Computed values

clean CoSi2(111) surface with Si–Co–Si trilayer termination, F atom (bonded to Si of the surface) of reacted CF3 (split into CF2 (on Co and Si) and F (on Si)), coverage 0.91 per nm² by r2SCAN ΔSCF on r2SCAN+rVV10 geometries (remark: not checked against measurements; other products may be lower) → F 1s XPS chemical shift referenced to F bonded to H in the free HF molecule after addition of the adsorbate-free surface's work function -4.48 eV, F 1s CLS in the initial-state approximation, relative to F bonded to H in gas-phase HF, after addition of the adsorbate-free slab's work function 0.18 eV, final-state relaxation contribution to the F 1s chemical shift from fluorine bonded to hydrogen in the free HF molecule, vacuum-referenced by adding the adsorbate-free surface's work function -4.66 eV